According to r²SCAN+rVV10, a surface Ir atom (bonded to 9 Ir, and to N and Hf of the adsorbate; 0.2 Å above the adsorbate-free surface's top heavy atom; one of 2 alike) beside the adsorbed product of the step Hf(NMe2)4 → Hf(NMe2)3* + NMe2* on clean (111) surface of iridium (at a coverage of 0.98/nm²) (remark: the product may have lower forms) has a shortest Ir–Ir bond of 2.67 Å, a longest Ir–Ir bond length of 2.87 Å, an Ir–N bond length to the adsorbate of 2.24 Å and an Ir–Hf bond length to the adsorbate of 2.84 Å.